First-principles data

With r²SCAN, we obtain for a La–vacancy defect pair (LaHf–VO) in m-hafnium oxide (on the O site with 3 Hf neighbours at a mean 2.08 Å, net spin 0 μB at charge -1 and 1 μB at charge -2) (remark: one charge would lose its carrier to a band; the host also self-traps holes; such energies were too low in their lab check) a vertical emission energy for radiative hole capture at charge state -2 of 3.89 eV.